DFT results

formula; space group; case; theory; strain perpendicular to the (0001) plane [%]
RbLaS2; R-3m, rhombohedral; +2% (0001) biaxial strain; DFT (PBE); -1.454